We ran TPSS on KEuHfWO6 [F-43m, no. 216] (at 6 GPa) and found that its magnetization M is 0.68 μ_B/atom. We ran PBE+D3(BJ) on VPtTe4 [P2/m] (-0.75% uniaxial strain along [001]) and found that its magnetization M is 0.27 μ_B/atom. When FeGa2Te4 [P-42m, no. 111] (at 6 GPa) is calculated with HSE, the magnetization M is 0.00 μ_B/atom. When Fe7Pt [Cmmm] (on the lattice of Fe7Co) is calculated with GGA-PBE, the magnetization M is 2.00 μ_B/atom. We ran LDA on MnNiP [P-62m] (+0.8% biaxial strain in the (10-10) plane) and found that its magnetization M is 0.78 μ_B/atom. We ran GGA-PBEsol on fcc CrH2 (remark: not the ground state) and found that its magnetization M is 0.23 μ_B/atom. We ran rSCAN on cubic Laves phase Be2Ti (at 9 GPa) and found that its magnetization M is 0.41 μ_B/atom. We ran LDA on MoV3O8 [C2/m, no. 12] (+1.5% biaxial strain in the (001) plane) and found that its magnetization M is 0.35 μ_B/atom. We ran GGA-PBE on ordered MnS0.5Se0.5 [R-3m, no. 166] (+1.5% biaxial strain in the (0001) plane) and found that its magnetization M is 0.00 μ_B/atom. We ran GGA-PBEsol on Cu2GaVSe4 [I-4, no. 82] and found that its magnetization M is 0.25 μ_B/atom. When TaReS3Se [P3m1] is calculated with PBE+D3(BJ), the magnetization M is 0.04 μ_B/atom. We ran LDA on Fe2Pb [P63/mmc] and found that its magnetization M is 1.47 μ_B/atom. When CrAu4 [I4/m] (on the lattice of TiAu4) is calculated with GGA-PBE, the magnetization M is 0.76 μ_B/atom. When LiFeGeO4 [P6222, no. 180] is calculated with r²SCAN, the magnetization M is 0.24 μ_B/atom. We ran LAK on FeCdIn8 [C222, no. 21] (+5.4% shear strain between [010] and [100]) and found that its magnetization M is 0.21 μ_B/atom. We ran GGA-PBE on CoCu [Pmm2, no. 25] (-1.5% biaxial strain in the (001) plane) and found that its magnetization M is 0.76 μ_B/atom. We ran revPBE on alpha-MnS [Fm-3m] (remark: not the ground state) and found that its magnetization M is 2.28 μ_B/atom. We ran GGA-PBE on Sc2RuFeO6 [Pmm2, no. 25] (remark: doubtful) and found that its magnetization M is 0.33 μ_B/atom. When CoNiAl [P3m1] (-2.25% biaxial strain in the (10-10) plane) is calculated with GGA-PBEsol, the magnetization M is 0.29 μ_B/atom. When Fe2Co3Ni3 [Pmmm, no. 47] is calculated with r²SCAN, the magnetization M is 1.63 μ_B/atom. When Ge2Ni2O5 [P-3m1] is calculated with vdW-DF, the magnetization M is 0.31 μ_B/atom. We ran GGA-PBEsol on SrY2CoO5 [Immm, no. 71] (remark: doubtful: the k-mesh, or the interpolation on it, may be too coarse) and found that its magnetization M is 0.24 μ_B/atom. When NiCO3 [R-3c] (+1% biaxial strain in the (0001) plane) is calculated with GGA-PBE, the magnetization M is 0.00 μ_B/atom. We ran PBE+D3(BJ) on CoVS2Se2 [P-6m2, no. 187] and found that its magnetization M is 0.14 μ_B/atom. We ran GGA-PBE on Zr2VRu3Si3 [Amm2, no. 38] (-2.4% biaxial strain in the (001) plane) and found that its magnetization M is 0.05 μ_B/atom. We ran GGA-PBE on spinel ZnNi2O4 (spins ferromagnetic) and found that its magnetization M is 0.29 μ_B/atom. When K2Fe3O4 [C2/c, no. 15] is calculated with PBE+U, the magnetization M is 0.00 μ_B/atom. When Ta6Cr3Fe3C2 [Imm2, no. 44] is calculated with GGA-PBE, the magnetization M is 0.25 μ_B/atom. We ran GGA-PBEsol on Ba2LaRuO6 [P-1, no. 2] (+2% uniaxial strain along [100], other dimensions held) and found that its magnetization M is 0.30 μ_B/atom. When SrCaRu2O6 [I-42m, no. 121] is calculated with WC, the magnetization M is 0.36 μ_B/atom. When Mn2Fe2PtNi5 [P4mm, no. 99] (+0.5% uniaxial strain along [001]) is calculated with RPBE, the magnetization M is 1.61 μ_B/atom. When CoNi2Cu [P2/m, no. 10] (-2.4% uniaxial strain along [010]) is calculated with GGA-PBEsol, the magnetization M is 0.66 μ_B/atom.